Ca3MgSc3Se8 (space group #166) was studied in r²SCAN, where its reflectance at 450 nm equals 26 %, its reflectance at 550 nm equals 21 %, its reflectance at 633 nm equals 18 % and its reflectance at 650 nm equals 18 %.